Computed values

* H_O (one H on an O site) in amorphous In-Ga-Zn oxide with In:Ga:Zn = 10:1:1, site average, EF at the conduction-band edge, referenced to ½O2 and ½H2: DFT-r2SCAN (remark: a learned potential made the glass; not checked against measurements) formation energy at charge +1 2.75 eV
* interstitial fluorine in amorphous indium gallium oxide (In:Ga = 1:1), fluoride site at q = -1, F–Ga bond lengths 1.94 and 1.97 Å, Fermi level at the CBM, referenced to ½F2: HSE06 (relaxed in HSE06) (remark: a learned potential made the glass; not checked against measurements; one site in one model) formation energy at charge -1 -2.92 eV
* Ni(CO)3 adsorbed on Ni-terminated δ-Ni2Si(100) (axes b < a < c): optB88-vdW//rev-vdW-DF2 (remark: the same calculation in rev-vdW-DF2 missed its lab check) formation energy referenced to solid Ni and gas-phase CH4, H2O and H2 3.12 eV
* CCH2CH2CH(O)CHCH2CH2CH ring adsorbed on Rh(211): rev-vdW-DF2 (remark: this method missed its lab check) ΔE_form with H2O, CH4 and H2 gases as the energy reference 6.62 eV
* F_i in a melt-quenched a-InGaZnO4 model, dT/dt = -270 K/ps during the quench, fluoride site in the -1 state, F–cation distances 2.02 Å (Ga) and 2.32 Å (In), EF at the CB edge, ref. ½F2: DD-PBE0 (remark: a learned potential made the glass; not checked against measurements; one site in one model) formation energy at charge -1 -3.44 eV
* Cl interstitial in amorphous In-Ga-Zn-O (In:Ga:Zn = 2:3:1), at a site where it rests at charge -1 as a chloride ion, with Cl bonded to Zn at 2.30 Å, Zn at 2.41 Å, Ga at 2.58 Å, Fermi level at the conduction band minimum, against ½Cl2: DFT-r2SCAN (remark: a learned potential made the glass; not checked against measurements; one site in one model) formation energy at charge -1 0.10 eV
* Ru(CH2CHCHCH) adsorbed on Ru(0001): r2SCAN+rVV10//rev-vdW-DF2 (remark: the same calculation in rev-vdW-DF2 missed its lab check) energy of formation from Ru(s), CH4(g) and H2(g) 4.42 eV
* atomic B adsorbed on Al-terminated RuAl(100): optB88-vdW//rev-vdW-DF2 (remark: the same calculation in rev-vdW-DF2 missed its lab check) energy of formation from BH3(g) and H2(g) 0.77 eV
* SiCl2CH3 adsorbed on Si-terminated tetragonal MoSi2(112): RPBE//rev-vdW-DF2 (remark: the same calculation in rev-vdW-DF2 missed its lab check; some starts fell apart, so it may be short-lived) ΔE_form (ref. CH4(g), SiH4(g), HCl(g), H2(g)) -1.67 eV
* SiF2CH3 adsorbed on CoSi(100) exposing both Co and Si atoms: optB88-vdW//rev-vdW-DF2 (remark: the same calculation in rev-vdW-DF2 missed its lab check) ΔE_form (ref. CH4(g), SiH4(g), HF(g), H2(g)) -3.51 eV
* Ti(CH3C(CH2)CH3)I3 on Al-terminated Al3Ti(110): optB88-vdW//rev-vdW-DF2 (remark: the same calculation in rev-vdW-DF2 missed its lab check; some starts fell apart, so it may be short-lived) formation energy referenced to solid Ti and gas-phase CH4, HI and H2 -2.77 eV
* CH2CHCHCHCHCH* on Cu(111): r2SCAN+rVV10//rev-vdW-DF2 (remark: the same calculation in rev-vdW-DF2 missed its lab check) energy of formation from CH4(g) and H2(g) 7.19 eV
* CHCHCHCH(CH)O* on Mo(111): RPBE//rev-vdW-DF2 (remark: the same calculation in rev-vdW-DF2 missed its lab check) ΔE_form with CH4, H2O and H2 gases as the energy reference 5.93 eV
* adsorbed cyclo[CH2CH2CH2CH2CH] on the Si-terminated CoSi2(111) surface: RPBE//rev-vdW-DF2 (remark: the same calculation in rev-vdW-DF2 missed its lab check) energy of formation from CH4(g) and H2(g) 4.75 eV
* O vacancy near the amorphous Al2O3/amorphous SiO2 interface, 2-coordinated site (all Si) in a-SiO2, 4.7 Å away from interface 1, EF at the top of the a-Al2O3 valence band, μ set by molecular O2: DFT-HSE06 (remark: one site in one model; not checked against measurements) formation energy of the defect with charge q = +2 1.12 eV, formation energy of the defect with charge q = 0 5.47 eV
* CH2CHCH(ads) on Al-terminated CuAl2(001), θ phase: optB88-vdW//rev-vdW-DF2 (remark: the same calculation in rev-vdW-DF2 missed its lab check) energy of formation from CH4(g) and H2(g) 2.46 eV